## Tm-123 in No. 47
DFT (r2SCAN) results
maximum sphere-projected spin moment m_s without 4f moments: 0.42 μB

## Sr2Pb2HoCu3O8 in No. 14
r2SCAN+U results
maximum sphere-projected spin moment m_s without 4f moments: 0.60 μB
energy of the lowest competing magnetic order relative to the lowest altermagnetic order: -5.4 meV per magnetic atom

## K2Dy2USe6 in C2/m
r2SCAN+rVV10 results
maximum sphere-projected spin moment m_s without 4f moments: 1.99 μB

## HoCo3B2 in No. 191
DFT (r2SCAN) results
maximum sphere-projected spin moment m_s without 4f moments: 0.60 μB

## Sm2Fe12P7 in P-6
DFT (r2SCAN) results
maximum sphere-projected spin moment m_s without 4f moments: 2.86 μB

## TmCoSn in No. 62
DFT (r2SCAN) results
maximum sphere-projected spin moment m_s without 4f moments: 1.54 μB
average spin splitting in the highest 1 eV of occupied states: 0.043 eV
mean spin splitting ⟨ΔE_s⟩ of the empty bands (lowest 1 eV): 0.061 eV
energy of the lowest competing magnetic order relative to the lowest altermagnetic order: 5.9 meV per magnetic atom

## TbCrTeO6 in No. 163
r2SCAN+U results
maximum sphere-projected spin moment m_s without 4f moments: 2.43 μB

## BaHo2CuO5 in Pnma
r2SCAN+U results
maximum sphere-projected spin moment m_s without 4f moments: 0.65 μB
energy of the lowest competing magnetic order relative to the lowest altermagnetic order: -2.5 meV per magnetic atom